Crystal; Symmetry; Method; SOC-induced valence-band spin splitting [meV]; Valence-band linear Rashba/Dresselhaus spin-splitting coefficient [eV Å]; Conduction-band spin splitting [meV]; Linear spin-splitting coefficient of the conduction band [eV Å]
monoclinic C4H3N3O4; P21/c, monoclinic; r2SCAN+SOC; 0.00; 0.00; 0.00; 0.00
Cs6HCl3F2; C2/m; r2SCAN+SOC; 0.00; 0.00; 0.00; 0.00